Computed values

[PET-OMat-S (machine-learned potential)] LaFeO3 (R-3c), (11-20) surface, 10.9 Å film: surface energy = 0.85 J/m²
[PBEsol+DMFT] trigonal barium ruthenium vanadium oxide BaRuV2O8(10-10) surface (P-3m1), 9.5 Å film: largest lasting moment of a d shell in the paramagnet = 0.892 μB, largest instantaneous moment of a d shell = 1.664 μB
[vdW-DF2] trigonal Sn2PtS2Se4 (P3m1), substitutional Bi on the S site (next to 3 Pt), 1 in 8: theoretical gap between filled and empty levels = 0.000 eV
[DFT-r2SCAN] orthorhombic Sn2Ge3C(100) surface (Imm2), 5.8 Å film: work function = 4.65 eV